Simulation summary

r²SCAN predicts that an O atom (bonded to 4 In; 2.78 Å from the defect) at interstitial H (charge -1; as H on metal; nearest metals In at 1.8 Å, In at 2.1 Å, In at 3.1 Å, In at 3.5 Å and In at 3.7 Å) in amorphous indium-gallium oxide (3:1 In:Ga) (remark: not checked against measurements; a learned potential made the glass; usually not the lowest form at this charge; without the cell's charged background, about 0.2 eV higher per unit of positive charge; with the core hole its sign may differ) has an initial-state contribution to the O 1s binding energy shift from the average over O atoms in the defect-free film of -0.36 eV and a ΔEB(O 1s, initial state) with respect to the same site in the defect-free cell of -0.29 eV.
B2GP-PLYP-D3(BJ)//ωB97X-D3(BJ) predicts that the gas-phase ion-pair formation e⁻ + SiMe2Cl2 → SiMeCl2⁺ + CH3⁻ + e⁻ (remark: not checked against measurements) has a thermodynamic threshold (T = 0 K) of 11.17 eV.
rev-vdW-DF2//r2SCAN+rVV10 predicts that the reaction O-H* + WCl5 → O-WCl4* + HCl at a full inhibitor layer of acetic acid (bound by AcOH + OH* → C2H3O2* + H2O; 5.4 per nm²) on amorphous Al2O3 surface with an OH density of 7.2 nm⁻² (1.11 nm² surface unit cell) (remark: not checked against measurements; a surface atom is drawn up, over an unknown barrier; one patch of a glass that a learned potential made; other bonds change too; the reference layer relaxed to a lower form; the slab has a lower form) has a net reaction energy with reactants and products at infinite separation of 1.00 eV.
transition-state theory on optB88-vdW//r2SCAN+rVV10 gives tetrakis(dimethylamido)hafnium adsorbed on a full inhibitor layer of pyridine (bound by pyridine → pyridine*; 2.5 per nm²), less one molecule per cell, on clean Ru(0001) (1.57 nm² supercell, gas pressure 10 Pa) (remark: not checked against measurements; with estimated vibrations) a log10 θeq of the intact molecule at 250 °C, neglecting reactions of -3.9.
HSE06 + Boltzmann transport with a constant relaxation time gives InNi2Sc (#225) (structure optimized with r2SCAN) (remark: the same calculation in r2SCAN missed its lab check on Hall coefficients for a constant mean free path) an ordinary RH at 295 K (low-field limit, negative if electron-like) of 0.380 ×10⁻¹⁰ m³/C.
r²SCAN predicts that monoclinic P21/c ZrO2 with 6.25% cation-site La doping and 1.56% of O sites vacant for charge compensation (0 GPa, Zr30La2O63 quasirandom supercell, single configuration) has a mean static dielectric constant at fixed strain of 21.1, a smallest principal value of εr^S (static) of 17.6, an intermediate principal component of the static permittivity tensor (clamped) of 22.2 and a highest principal static relative permittivity at constant strain of 23.5.
ωB97M-V//ωB97X-D3(BJ) gives the dissociation of CoF(OH) into Co(OH) and F in the gas phase (remark: not checked against measurements; spin-contaminated) a bond dissociation energy D_0 of 5.32 eV.
LDA predicts that polar orthorhombic (Pca21) HfO2 with Si on 6.25% of the cation sites (on a (001) polar-phase template at +1% epitaxial strain, in its own energetically favored orientation, one Hf30Si2O64 quasirandom configuration) (remark: not checked against measurements; the polar phase is strongly distorted) has a ΔE vs. polar Pca21 film of -6.1 meV per formula unit.
r2SCAN on r2SCAN+rVV10 geometries gives N-doped 180° (100) domain wall (N on the O site) in the polar orthorhombic Pca2_1 phase of HfO2 (wall without tetragonal-mode reversal or polar-layer shift, one q = -1 defect per 51 Å² of wall, located at (0.25, 0.25, 0.25) in the non-polar parent cell, 4-fold O site) (remark: not checked against measurements; uncorrected for its images' field, which can attract the wall) a magnitude of ΔE between the domains on either side of the wall of 0.006 eV.
r²SCAN predicts that Ta on Co's site in CoSi (P213) (remark: not checked against measurements; it's magnetic in only some functionals) has a formation energy relative to the most stable Ta site in the extreme Co-rich limit, where a native defect has zero formation energy of 3.20 eV, a formation energy relative to the most stable Ta site in the extreme Si-rich limit, where a native defect has zero formation energy of 0.00 eV and a formation energy above that of the most favorable Ta site, for chemical potentials at the middle of their allowed range of 1.52 eV.
r²SCAN predicts that a F atom occupying a C lattice site neighboring the Si vacancy (F_C–V_Si) in 4H-SiC (#186) (minimum-energy configuration at every charge state) (remark: not checked against measurements) has a lowest principal elastic dipole moment at charge +1 and EF = Ev (positive sign: defect expands the lattice) of 2.2 eV, an intermediate principal component of the defect elastic dipole in charge state +1, Fermi energy at the valence-band maximum, positive for a defect that expands the host of 3.2 eV and a maximum eigenvalue of the elastic dipole tensor Pij for q = +1 and EF = E_VBM (positive = expansive) of 8.0 eV.
HSE06 ΔSCF on r2SCAN+rVV10 geometries gives an S atom (in a molecule with no bond to the surface; bonded to 3 O and C) of intact adsorbed MeSO3H on α-cristobalite SiO2(101) slab with single (Q3) silanols at a coverage of 4.9 nm⁻² (adsorbed at a surface density of 0.61 × 10¹⁴ per cm²) (remark: not checked against measurements) a chemical shift ΔEb of the S 2p3/2 core level relative to S with 3 O and one C as bonded neighbours in an isolated CH3SO3H molecule of -0.53 eV.